Selenium replacing oxygen in HZO (HfZrO₄) in #2 (an ordered alloy, on the 2i site with 1 Hf + 2 Zr + 1 O neighbours at a mean 2.20 Å) was studied in HSE (remark: this charge state isn't settled), where its nearest-neighbour distance dNN of Se (neighbour: O), charge +6 equals 1.72 Å, its Se displacement from the ideal lattice site, charge state +6 equals 1.84 Å, its nearest-neighbour distance dNN of Se (neighbour: O), charge +4 equals 1.78 Å, its Se displacement from the ideal lattice site, charge state +4 equals 1.85 Å, its nearest-neighbour distance dNN of Se (neighbour: O), charge +2 equals 1.97 Å and its Se displacement from the ideal lattice site, charge state +2 equals 1.49 Å.